Calculated properties

Mo-on-Mo(110) thermal ALD with bis(η5-cyclopentadienyl)dihydridomolybdenum dosed before H2O in each cycle, doses: 10 Pa for 2 s then 100 Pa for 10 s, with 5 s purges | a mean-field microkinetic model on optB88-vdW//rev-vdW-DF2 (worse than guessing on published processes) (remark: this model missed its lab check; the precursor already loosens a ligand as it lands; the model has no sink for the precursor's carbon, so any that stays limits growth; saturation is unsure, as dense layers rebuild the surface; self-limited growth, with solid MoC favoured) | net Mo GPC at 400 °C 0.69 atoms/nm²
thermal ALD of Mo5Si3 on Si-terminated Mo5Si3(110) using MoBr4, SiH4 and H2 in sequence, doses: 10 Pa for 2 s then 100 Pa for 10 s then 100 Pa for 10 s, with 5 s purges | a mean-field microkinetic model on optB88-vdW//rev-vdW-DF2 (worse than guessing on published processes) (remark: this model missed its lab check; growth from the precursor alone may be false; some by-products' volatility is assumed; self-limited growth, off the film's composition; the outcome rests on a by-product's vapour pressure, which is very unsure) | net Mo GPC at 400 °C 0.65 atoms/nm² | net Si GPC at 400 °C 1.3 atoms/nm²
thermal ALD process for MoSi2 with a Mo(PF3)6 dose, then a SiH3Cl dose, on Mo/Si-terminated tetragonal MoSi2(110), doses: 10 Pa for 2 s then 100 Pa for 10 s, with 5 s purges | a mean-field microkinetic model on RPBE//rev-vdW-DF2 (worse than guessing on published processes) (remark: this model missed its lab check; no growth of MoSi2; that may be false, as this functional puts deposition too far uphill) | net Mo GPC at 400 °C 0.00 atoms/nm² | net Si GPC at 400 °C 0.00 atoms/nm²